Calculated properties

compound & space group & method & energy of formation [eV/atom] \\
\hline
CaN2Si & I-42d & DFT-r2SCAN & -1.43 \\